First-principles data

At the r²SCAN+U level, Sr3Cu3(PO4)4 in C2/c shows a calculated Eg (direct) of 1.92 eV.
At the HSE06 hybrid DFT level, C7H4N2O2S2 in P21/c shows a calculated Eg (direct) of 3.00 eV and a calculated SOC-corrected band gap of 2.94 eV.
At the HSE06 hybrid DFT level, yttrium dititanate (Y2Ti2O7) in P21 shows a calculated Eg (direct) of 4.74 eV and a calculated SOC-corrected band gap of 4.74 eV.
At the r2SCAN meta-GGA level, CaBePF in P4/nmm shows a calculated Eg (direct) of 1.71 eV.
At the HSE06 hybrid DFT level, SrAl3AmO7 in Cmm2 shows a calculated Eg (direct) of 3.55 eV.
According to HSE06 hybrid DFT, palladium iodate (Pd(IO3)2) in Pbca has a calculated Eg (direct) of 3.02 eV, a calculated SOC-corrected band gap of 2.82 eV and a calculated Eg^dir (with SOC) of 2.98 eV.
According to HSE06 hybrid DFT, Sr3Ga2O6 in I4/mmm has a calculated Eg (direct) of 3.57 eV and a calculated SOC-corrected band gap of 2.85 eV.
According to HSE06 hybrid DFT, Sr2OsN2 in C2/m has a calculated Eg (direct) of 0.39 eV, a calculated SOC-corrected band gap of 0.23 eV and a calculated Eg^dir (with SOC) of 0.42 eV.
According to r²SCAN+rVV10, NaH2PO2 in C2/m has a calculated Eg (direct) of 5.71 eV.
At the HSE06 hybrid DFT level, Ba8As5Br in I-4 shows a calculated Eg (direct) of 1.66 eV and a calculated SOC-corrected band gap of 1.59 eV.
At the HSE06 hybrid DFT level, Na3Sr2PaSe6 in C2/m shows a calculated Eg (direct) of 2.86 eV, a calculated SOC-corrected band gap of 2.75 eV and a calculated Eg^dir (with SOC) of 2.75 eV.
According to HSE06 hybrid DFT, Ba2ZnTcO6 in Fm-3m has a calculated Eg (direct) of 1.41 eV.
At the r2SCAN meta-GGA level, CsHSO4 in P21/c shows a calculated Eg (direct) of 6.28 eV.
At the HSE06 hybrid DFT level, Ta8O13(SO4)8 in R-3 shows a calculated Eg (direct) of 2.14 eV and a calculated SOC-corrected band gap of 2.02 eV.
At the HSE06 hybrid DFT level, C14H12AgN3O5 in P-1 shows a calculated Eg (direct) of 3.38 eV and a calculated SOC-corrected band gap of 3.31 eV.
According to HSE06 hybrid DFT, CsTlTeF6 in P3 has a calculated Eg (direct) of 5.78 eV, a calculated SOC-corrected band gap of 5.24 eV and a calculated Eg^dir (with SOC) of 5.38 eV.